First-principles data

- V2MgO2F8 [#12], at 300 K: r2SCAN+rVV10 cubic anharmonic force as a percentage of the harmonic force at classical thermal displacements 17, four-phonon share of heat-carrying phonon scattering in per cent 26, percentage contribution of tunneling to thermal conductivity 18
- NiYbSi2 [#63]: r²SCAN rms displacement u_rms of Yb along [100] at T = 298 K 0.071 Å, Yb rms displacement from equilibrium along b, ⟨u_b²⟩^(1/2), at 298 K 0.078 Å, rms displacement of Yb along c at 298 K 0.072 Å, rms displacement u_rms of Ni along [100] at T = 298 K 0.076 Å, Ni rms displacement from equilibrium along b, ⟨u_b²⟩^(1/2), at 298 K 0.073 Å, rms displacement of Ni along c at 298 K 0.073 Å